DFT results

At the DFT (r2SCAN) level, RaSrAmSbO6 in P-1 shows an E_above_hull of 28 meV/atom, an energy of cohesion of 5.19 eV atom⁻¹, a density of 8.29 g/cc and a formation energy per atom including spin-orbit coupling of -2.689 eV atom⁻¹.